Computed values

| Compound | System | Method | Remark | ⁶⁷Zn quadrupole coupling constant (C_Q) [MHz] |
|---|---|---|---|---|
| amorphous In-Zn oxide (In:Zn = 1:5) | Zn atom (bonded to 4 O at 1.95 to 2.04 Å), defect-free, quenched sample 4 | r²SCAN with semicore states | such values missed their lab check; a learned potential made the glass | 18.5 |